First-principles data

WMoO6 (P4/mmm), at 5 GPa
functional: DFT-r2SCAN
volume: 13.5 Å³/atom